First-principles data

Crystal  Space group  Case  Functional  Remark  Specific surface energy [J m-2]
NaLiAsPN4  I-4  (100) surface, 7.4 Å film  revPBE  doubtful: it includes the strain energy of another functional's geometry  1.6
(11-20)-oriented MgGeO₃ ilmenite surface  -  4.9 Å slab  MACE-MPA-0 (machine-learned potential)  -  1.2